First-principles data

With rSCAN, we obtain for NbO5Ta in Cm a calculated energy gap of 2.60 eV.

With GFN1-xTB (tight binding), we obtain for FeS2Se2Ti2 in C2/m (under 20 GPa) (remark: doubtful: it relaxed to a cell whose proportions differ from the given one's by over 8%) a DOS near EF (about ±0.2 eV) of 1.429 states/eV per atom.

With DFT (PBEsol), we obtain for AsNb4P5Ta2 in Imm2 ([001] axis strained uniaxially by +2%) a calculated energy gap of 0.00 eV.

With DFT (PBEsol), we obtain for NaSb in Fd-3m a minimum optical phonon frequency ω_min at the Γ point (imaginary modes negative) of -113.8 cm^-1.